Computed values

## monoclinic zirconium(IV) oxide [P21/c], iridium substitutional on zirconium (IrZr), net magnetization 1 μB (q = -2), 0 μB (q = -3)
HISS results
remark: one charge is never the lowest (negative U); this method missed its lab check
(3−/2−) triple acceptor level above the valence band: 4.77 eV
(3−/2−) triple acceptor level below the conduction band: 1.37 eV

## NH3_Se defect in free-standing single-layer 2H-WSe2
r²SCAN+rVV10+SOC results
remark: the same atoms are lower as another defect; such values missed their lab check
(0/+) donor level above the valence band: 0.13 eV
(0/+) donor level below the conduction band: 1.28 eV
position of the +1/0 defect transition level relative to E_vac: -4.96 eV
(−/0) acceptor level above the valence band: 1.42 eV
(−/0) acceptor level below the conduction band: -0.01 eV
position of the 0/-1 defect transition level relative to E_vac: -3.67 eV